Computed values

interstitial H in amorphous In-Ga-Zn oxide (In:Ga:Zn = 2:1:2), 161-atom sample no. 2
functional: DD-PBE0 + transition-state theory with r²SCAN prefactors
remark: a learned potential made the glass; the activation energy is too high, to judge by measurements
log10 of the pre-exponential factor of the diffusion coefficient in cm²/s, q = +1, from 100 to 400 °C: -0.5

interstitial H in amorphous In-Ga-Zn oxide (In:Ga:Zn = 1:3:2), 168-atom sample no. 8
functional: HSE06 + transition-state theory with r²SCAN prefactors
remark: a learned potential made the glass; the activation energy is too high, to judge by measurements
log10 of the pre-exponential factor of the diffusion coefficient in cm²/s, q = +1, from 100 to 400 °C: -1.4